r2SCAN+rVV10 with HSE06 band edges gives the VTe<sub>2</sub>/1L-MoSSe (S side down) junction (remark: this method failed a lab check: a barrier's change between two contacts, against spectra) an electron Schottky barrier of 0.548 eV and a hole Schottky barrier of 1.40 eV.
r2SCAN+rVV10 predicts that Nb(110) on SrO(001) (rock salt structure) has an equilibrium interfacial distance d<sub>0</sub> of 2.45 Å.
r2SCAN+rVV10 gives a CdTe(100) [F-43m]/Te<sub>2</sub>SO<sub>7</sub>(010) [Pmn2<sub>1</sub>] junction a work of separation (WoS) of 0.184 J m-2, a smallest cross-interface atomic separation of 2.75 Å and an interface dipole potential of 0.325 eV.
r²SCAN predicts that Ti<sub>3</sub>Al<sub>2</sub>O [P4<sub>1</sub>32] has a crystallographic density D<sub>x</sub> of 4.35 g cm⁻³, a decomposition energy ΔE<sub>d</sub> (compound minus competing phases) of -48 meV/atom, a crystal binding energy relative to isolated atoms of 5.30 eV/atom and an electronic density of states at the Fermi level N(E<sub>F</sub>) of 0.37 per eV per atom.
r2SCAN+rVV10 gives P63/mmc Sr(0001) on F-43m LuNiSb(110) a smallest cross-interface atomic separation of 2.87 Å and an interface dipole potential of -1.06 eV.
r2SCAN+rVV10 with HSE06 band edges gives FeAl<sub>6</sub>(001) [Cmcm] deposited on LiH(100) [Fm-3m] (remark: this method failed a lab check: a barrier's change between two metals on one substrate) an electron Schottky barrier of 1.55 eV and a hole Schottky barrier of 2.41 eV.
r2SCAN+rVV10 predicts that a SrPd<sub>2</sub>(110) [Fd-3m]/HfSiO<sub>4</sub>(101) [I4<sub>1</sub>/amd] junction (remark: this method failed a lab check: work of separation) has a work of separation (WoS) of 1.74 J m-2.
r2SCAN+rVV10 gives the Ti-terminated Ti<sub>2</sub>SC(0001)/W(110) interface an interfacial cleavage energy of 4.93 J m-2, a W<sub>ad</sub> (capped at 2γ_metal) of 4.93 J m-2, a Young–Dupré contact angle of 75.0 ° and an equilibrium interfacial distance d<sub>0</sub> of 2.39 Å.
r²SCAN gives the ordered Mn<sub>3</sub>Ge<sub>0.5</sub>Si<sub>0.5</sub>(113) surface [P4/mmm] a vacuum work function of 4.36 eV.
r2SCAN+rVV10 gives P-3m1 Ta2C(10-10) on R-3m CuInO2(01-12) a smallest cross-interface atomic separation of 1.90 Å and an interface dipole potential of -0.258 eV.
r2SCAN+rVV10 gives a Co<sub>2</sub>MnSi(110) [Fm-3m]/ScAl<sub>3</sub>(110) [Pm-3m] junction a work of separation (WoS) of 3.58 J m-2, a smallest cross-interface atomic separation of 2.35 Å and a work function of the film minus that of the substrate of 0.619 eV.
r2SCAN+rVV10 predicts that a MoTe<sub>2</sub>(0001) [P6<sub>3</sub>/mmc]/BN(0001) [P6<sub>3</sub>/mmc] junction has a work of separation (WoS) of 0.352 J m-2, a smallest cross-interface atomic separation of 3.63 Å and an interface dipole potential of 0.263 eV.